- bare Cu2O(111), C atom (in CH3; bonded to 3 H, and to Cu of the surface) of reacted Hf(MeCp)2Me(OMe) (split into C13H17HfO (on O) and CH3 (on Cu)), coverage 0.81 per nm²: r2SCAN+rVV10 (remark: another termination may be more stable; the surface is metastable, as it has a lower form; includes a rearrangement of the slab; other products may be lower) C-H bond length (min) 1.09 Å, length of the longest carbon–hydrogen bond 1.10 Å, interatomic distance of the C-Cu bond (adsorbate to substrate) 1.89 Å, height above the topmost non-hydrogen atom of the adsorbate-free surface 1.3 Å